DFT results

r2SCAN+rVV10 predicts that C21H15NO3 (space group P-1) has a hole mass along an axis tilted 13° from [101̄] of 3.3 mₑ, a hole mass along an axis tilted 26° from [101] of 12 mₑ and a m_h* (5° from b) of 33 mₑ.
r²SCAN gives Tb₂Ni₂In (space group #127) an average QTAIM charge of Tb of 1.40 e, an average QTAIM charge of Ni of -1.06 e and an average QTAIM charge of In of -0.67 e.
r²SCAN predicts that Ba₂Pd₆AuB (space group #166) has an Im ε_inter at ħω = 0.5 eV of 29, an Im ε_inter at ħω = 0.75 eV of 38, an Im ε_inter at ħω = 1 eV of 28, an Im ε_inter at ħω = 1.25 eV of 27, an Im ε_inter at ħω = 1.5 eV of 20 and an Im ε_inter at ħω = 2 eV of 21.
r²SCAN predicts that KAmO4 (space group C2/c) has an average QTAIM charge of K of 0.88 e, an average QTAIM charge of Am of 2.63 e and an average QTAIM charge of O of -0.88 e.
r²SCAN gives HfIr2 (space group I41/amd) a Hf 5d PDOS at E_F (states/eV/Hf atom) of 0.33 and an Ir 5d PDOS at E_F (states/eV/Ir atom) of 0.50.
r²SCAN predicts that Cu₄Zr₇S₁₆ (space group #160) has an E(VB) − E(VB−1) of 0.00 eV.
r²SCAN gives RbK₅H₆ (space group #12) an electron occupation of the 4p subshell per rubidium atom of 6.0, an occupied Rb 4p band center relative to the valence band maximum of -10.27 eV, an electron occupation of the 3p subshell per potassium atom of 6.0, an occupied K 3p band center relative to the valence band maximum of -12.95 eV, an electron occupation of the 1s subshell per hydrogen atom of 1.6 and an occupied H 1s band center relative to the valence band maximum of -0.34 eV.
r²SCAN gives Ho5Si3C (space group P63/mcm) an intraband plasma frequency of 1.91 eV, a root mean square (RMS) electron velocity on the Fermi surface of 2.03 ×10⁵ m/s, a figure of merit ρ_0λ of 30.6 ×10⁻¹⁶ Ω m², a minimum plasma frequency of 1.23 eV, a maximum plasma energy ħω_p of 2.82 eV and a product of resistivity and electron mean free path along the most favourable axis of 15.9 ×10⁻¹⁶ Ω m².